{"compound": "the first transition state in the aqueous cleavage of the Al-P bond of AlCl2(H2O)-PH2 (a cluster model of AlP) by H3PO4", "system": "3 further explicit waters, etchant at 1 mol/L, a path on which the metal first binds the new group; at this point: H transfer", "method": "ωB97M-V/SMD//B3LYP-D4", "Wiberg bond order between the central Al and the leaving P": 0.66, "intrinsic atomic orbital (IAO) charge on the Al center [e]": 1.05, "leaving P atom charge (IAO) [e]": -0.16}
{"compound": "third transition state (TS3) in the mechanism by which H3PO4 breaks the Al–P bond of Al(OH)2(H2O)-PH2 (a cluster representing AlP) in water", "system": "3 further explicit waters, etchant at 1 mol/L, a path on which the metal first binds the new group; at this point: H transfer", "method": "ωB97M-V/SMD//B3LYP-D4", "Wiberg bond order between the central Al and the leaving P": 0.58, "intrinsic atomic orbital (IAO) charge on the Al center [e]": 1.31, "leaving P atom charge (IAO) [e]": -0.16}